compound  case  theory  remark  average magnitude of the ¹⁷O quadrupole coupling constant C_Q over all O atoms [MHz]  average absolute ¹⁷O NQCC (C_Q) across the 71 sites bonded to 3 metal cations [MHz]  average absolute ¹⁷O NQCC (C_Q) across the 28 sites bonded to 4 metal cations [MHz]
amorphous indium gallium zinc oxide with an atomic ratio of In:Ga:Zn = 1:2:1  99 O atoms, quenched structure 6, no defects  r²SCAN with semicore states  such values missed their lab check; a learned potential made the glass  4.36  5.00  2.74